InGa2Al2Sb5 (space group R3m, #160), -1% biaxial strain in the (0001) plane | GGA-PBE | energy relative to the unstrained cell: 2.044 meV/atom | mean in-plane stress, positive in tension: -1.030 GPa
HfPtSi (space group F-43m, #216) | PET-MAD-S 1.6+D3(BJ) (machine-learned potential) | longitudinal speed of sound in a polycrystal: 4.728 km/s | transverse speed of sound in a polycrystal: 2.399 km/s | elastic Debye temperature: 303.4 K
ThCr2Si2-type LaCo2P2 (space group I4/mmm, #139), spins ferromagnetic | GGA-PBEsol | volume: 15.5 Å³ per atom
Nb2TiPdSi4 (space group Pm, #6) | GGA-PBEsol | density of states within about 0.2 eV of the Fermi level: 0.431 states/eV per atom